Simulation summary

SG4 predicts that monoclinic ordered CaIrGa0.5Al0.5 (C2/c) has a density of electronic states g(E) within roughly 0.4 eV on either side of the Fermi level of 0.408 states/eV per atom. DFT-PBEsol predicts that monoclinic Y3Pt2Ni(001) (P2_1/m) (10.5 Å thick film) has a γ_surf of 1.45 J m⁻². DFT (r2SCAN) predicts that rhombohedral CaZn2TeO6 (R3) has a formation energy of -1.86 eV per atom. revTPSS predicts that a Ca_i⁰ center in tetragonal CaFeB (P4/nmm) (24-atom supercell) has a density of electronic states g(E) within roughly 0.4 eV on either side of the Fermi level of 0.667 states/eV per atom, a degree of spin polarisation around EF of -31.57 %, a total spin magnetic moment of the cell of 5.999 μ_B and a maximum local spin moment of 0.885 μ_B. HISS gives a (010) slab of SrWO4 (ca. 12 Å thick, in the ordered crystal's own setting, outermost O sites occupied by S) a calculated lowest direct bandgap of 3.285 eV. SOGGA11 gives tetragonal BaZnAl3 (I4mm) a density of electronic states g(E) within roughly 0.4 eV on either side of the Fermi level of 0.342 states/eV per atom. DFT-PBEsol predicts that a (001) film of La3Ag2Al4 (about 8 Å thick (on the ordered crystal's own axes)) has a density of electronic states g(E) within roughly 0.2 eV on either side of the Fermi level of 0.546 states/eV per atom. DFT-PBEsol predicts that the (10-10) surface of Nb6FeAs2 (P-62m) (18.3 Å film) has an E_vac − EF of 4.17 eV. DFT-PBEsol gives the (10-10) surface of RuCoNi2 (R-3m) (5.9 Å film) an average distance from each atom to its closest neighbor of 2.418 Å, a separation of the film's two opposite outermost atomic planes of 5.115 Å and a shortest interatomic distance d_min of 2.347 Å. hybrid DFT (HSE06) gives Fe substituting for Mn in Cs2LiMnO4 (Cmc21) (1 in 4) a calculated maximum bandgap in the neighbourhood of the Fermi energy of 2.498 eV, a calculated energy separation between the highest filled and lowest empty states of 2.498 eV, a total spin magnetic moment of the cell of 9 μ_B and a maximum local spin moment of 2.342 μ_B. DFT (r2SCAN) gives orthorhombic SrCa2Te3(010) (Immm) (16.1 Å thick film) a γ_surf of 0.33 J m⁻². PBEsol+DMFT predicts that a V_Fe⁰ center in cubic FeGa4 (Im-3m) (25-atom supercell) has a maximum long-time d-shell magnetic moment in the paramagnetic phase of 0.618 μ_B and a largest instantaneous d-shell magnetic moment of 1.784 μ_B. DFT (r2SCAN) predicts that a neutral Ag-on-Se antisite in AgCu2SbSe4 (I-42m) (32-atom cell) has a density of electronic states g(E) within roughly 0.4 eV on either side of the Fermi level of 0.257 states/eV per atom. DFT (r2SCAN) gives a V_Nb⁰ center in cubic ordered Ta0.25Nb0.75C (Pm-3m) (pure-element reservoirs, 32-atom supercell) (remark: doubtful) an E_f of 4.53 eV. HSE03 predicts that monoclinic Rb4IrO4 (C2/m) has a maximum local spin moment of 1.425 μ_B. optB88-vdW predicts that a Mg_Pd⁰ center in rhombohedral Mg4PdAg2 (R-3m) (pure-element reservoirs, 28-atom supercell) (remark: doubtful: it includes the strain energy of another functional's geometry) has an E_f of 1.56 eV.